First-principles data

1. NbBr5 on Si-terminated NbSi2(10-12) with 5.2 I atoms per nm² preadsorbed, in-plane cell area 1.53 nm²: r2SCAN+rVV10//rev-vdW-DF2 (remark: a rough estimate, and no saddle; the path's top lies elsewhere) adlayer penetration energy, referenced to the gas-phase molecule 0.15 eV